{"formula": "CeIrGe3(100) surface", "sg": "I4mm", "case": "d_slab = 4.4 Å", "xc": "hybrid DFT (HSE06)", "computed band gap [eV]": 0.0, "observed": "bulk CeIrGe3 (BaNiSn3 type, I4mm): band gap 0 eV (a metal, no gap)"}
{"formula": "Ir2Pt", "case": "film, in (010) orientation,, ca. 12 Å thick, outermost iridium exchanged for cobalt", "xc": "DFT (r2SCAN)", "density of states within about 0.2 eV of the Fermi level [states/eV per atom]": 1.105, "spin polarisation near the Fermi level [%]": 0.22, "largest spin moment on one atom [μB]": 2.199}
{"formula": "Sr2MgSb2", "sg": "Cmc21", "xc": "PET-MAD-S 1.6+D3(BJ) (machine-learned potential)", "shear modulus (Hill average) [GPa]": 21.52, "Young's modulus (Hill average) [GPa]": 53.00, "Poisson's ratio (Hill average)": 0.232, "longitudinal speed of sound in a polycrystal [km/s]": 3.732, "transverse speed of sound in a polycrystal [km/s]": 2.205, "elastic Debye temperature [K]": 226.2}
{"formula": "ordered Ge0.0625Si0.9375", "sg": "R3", "case": "neutral V_Si (site 6 of 7), 32-atom supercell", "xc": "hybrid DFT (HSE06)", "density of states within about 0.4 eV of the Fermi level [states/eV per atom]": 0.142}
{"formula": "Ni2AuIn2", "sg": "P3m1", "case": "Pd_Au (6-fold site), substitution level 1/6", "xc": "r2SCAN+SOC", "density of states within about 0.4 eV of the Fermi level [states/eV per atom]": 0.557}
{"formula": "W9Mo2Si16", "sg": "P1", "case": "closely spaced dopants", "xc": "DFT-PBEsol", "remark": "doubtful", "interaction energy of the pair (negative for attraction) [eV]": -1.603}
{"formula": "Hg2ZnS3", "sg": "Cmc21", "case": "(010) surface, 3.5 Å film", "xc": "hybrid DFT (HSE06)", "computed band gap [eV]": 2.3}
{"formula": "Zr2NiAl8", "sg": "P4/mmm", "case": "Mn_Ni, substitution level 1/4", "xc": "DFT-PBEsol", "remark": "doubtful", "substitution energy [eV]": 0.7}
{"formula": "KPdH(100) surface", "sg": "Cmcm", "case": "d_slab = 10.9 Å", "xc": "DFT (r2SCAN)", "electron affinity [eV]": 2.1}
{"formula": "WSTe", "sg": "Imm2", "case": "free-standing 2D crystal, layer count 2", "xc": "optB88-vdW", "electron affinity [eV]": 3.8}
{"formula": "CaMg3Zn(010) surface", "sg": "P21/m", "case": "d_slab = 4.3 Å", "xc": "DFT-PBEsol", "surface energy [J/m²]": 0.8}
{"formula": "MoReS3Se", "sg": "P2/m", "case": "free-standing 2D crystal, layer number N = 1", "xc": "DFT (r2SCAN)", "remark": "doubtful: it includes the strain energy of another functional's geometry", "energy of formation [eV per atom]": -0.6}
{"formula": "HfCo4Ag", "sg": "F-43m", "case": "Al substituting for Co, 1 in 16", "xc": "DFT-PBEsol", "density of states within about 0.4 eV of the Fermi level [states/eV per atom]": 1.156, "spin polarisation near the Fermi level [%]": -52.76, "net spin moment of the cell [μB]": 14.89, "largest spin moment on one atom [μB]": 1.217}
{"formula": "BaTiBi3(10-10) surface", "sg": "P63/mmc", "case": "d_slab = 13.0 Å", "xc": "hybrid DFT (HSE06)", "remark": "doubtful: it includes the strain energy of another functional's geometry", "surface energy [J/m²]": 0.3}
{"formula": "La2Zn3GaGe4", "sg": "C222", "xc": "GAM", "density of states within about 0.4 eV of the Fermi level [states/eV per atom]": 0.453}
{"formula": "Ni2CuSb", "case": "film, in (110) orientation,, film thickness ~10 Å", "xc": "DFT-PBEsol", "density of states within about 0.2 eV of the Fermi level [states/eV per atom]": 0.611}
{"formula": "WPd2Ag", "sg": "P4/mmm", "case": "neutral V_Ag, relative to the pure elements, supercell of 32 atoms", "xc": "DFT (r2SCAN)", "defect formation energy [eV]": 1.2}
{"formula": "barium tellurate (BaTeO4)", "sg": "P21/c", "case": "Se_O (site 3 of 4), substitution level 1/32", "xc": "MACE-MPA-0 (machine-learned potential)", "remark": "doubtful", "substitution energy [eV]": 3.6}
{"formula": "Hf5AgSn3", "sg": "P63/mcm", "xc": "hybrid DFT (HSE06)", "density of states within about 0.4 eV of the Fermi level [states/eV per atom]": 0.527}
{"formula": "NbTe3", "case": "free-standing 2D crystal", "xc": "DFT-PBEsol", "density of states within about 0.4 eV of the Fermi level [states/eV per atom]": 0.465}
{"formula": "Nb4CoP", "sg": "P4/mcc", "case": "B substituting for P, 1 in 4", "xc": "AM05", "remark": "doubtful: it includes the strain energy of another functional's geometry", "substitution energy [eV]": 1.2}
{"formula": "Cd4HgSe5", "sg": "I-4m2", "case": "(100) surface, 8.6 Å film", "xc": "r2SCAN+D3(BJ)", "remark": "doubtful: it includes the strain energy of another functional's geometry", "surface energy [J/m²]": 0.4}
{"formula": "GaAlNP", "sg": "Pmc21", "xc": "MACE-MPA-0 (machine-learned potential)", "lowest optical phonon at the zone centre (negative if imaginary) [cm⁻¹]": 95.61}
{"formula": "ordered GaP0.625As0.375", "sg": "P1", "case": "neutral V_Ga (site 1 of 8), relative to the pure elements, supercell of 32 atoms", "xc": "PET-OMat-S (machine-learned potential)", "defect formation energy [eV]": 4.0}
{"formula": "LuCo2Ge2(100) surface", "sg": "I4/mmm", "case": "d_slab = 7.7 Å", "xc": "hybrid DFT (HSE06)", "work function [eV]": 4.2}
{"formula": "strontium peroxide (SrO2)", "sg": "C2/c", "case": "(010) slab, d_slab = 5.7 Å", "xc": "r2SCAN+rVV10", "ionization potential [eV]": 2.8}
{"formula": "Ti2TaNbO8(010) surface", "sg": "Immm", "case": "d_slab = 9.9 Å", "xc": "DFT-PBEsol", "remark": "doubtful", "surface energy [J/m²]": 1.0}
{"formula": "RbNaTlBi(11-20) surface", "sg": "R3m", "case": "d_slab = 5.3 Å", "xc": "hybrid DFT (HSE06)", "computed smallest direct gap [eV]": 1.149}
{"formula": "Mg2Pb4S5Se", "sg": "Pmm2", "case": "neutral V_S (site 2 of 5), 24-atom supercell", "xc": "LAK", "computed gap between filled and empty levels [eV]": 0.570}
{"formula": "MgScPd5Pt", "sg": "I212121", "xc": "DFT-PBEsol", "energy of formation [eV per atom]": -0.7}
{"formula": "Ca2In8Ga", "sg": "Cmmm", "case": "Sn_In (site 3 of 3), substitution level 1/24", "xc": "DFT (LDA)", "density of states within about 0.4 eV of the Fermi level [states/eV per atom]": 0.458}
{"formula": "Ir5CoAl4", "case": "film, in (110) orientation,, ca. 8 Å thick, outermost cobalt exchanged for copper", "xc": "DFT-PBEsol", "mean distance to the nearest neighbour [Å]": 2.525, "height between the outermost atoms [Å]": 6.630, "distance from a replaced site to the nearest atom of the rest of the film [Å]": 2.587}